DFT results

| compound | system | functional | remark | isotropic ¹³C hyperfine coupling constant [MHz] | b(¹³C) (where A∥ = a + 2b) [MHz] | Voronoi atomic spin population ρ [electrons] | s-projected spin magnetization within the atom's PAW sphere [electrons] | PAW-sphere p spin population of the atom [electrons] |
|---|---|---|---|---|---|---|---|---|
| cubic diamond (C) | substitutional Be dopant paired with a lattice vacancy, charge +1, spin 1/2, about Cs symmetry, nucleus: C with 4 C at 1.52 to 1.56 Å, 3.99 Å from the atom with the most spin, mean of 4 alike | HSE06 hybrid DFT | may not be the lowest state of this charge | 12.6 | 1.82 | 0.015 | 0.002 | 0.008 |